1. Hf2ZrTiSe8 in I-42m, No. 121: DFT-PBE volume 24 Å³ per atom
2. Be2Zn3SeTe4 in Imm2, No. 44: PET-MAD-S 1.6 (machine-learned potential) bulk modulus 53 GPa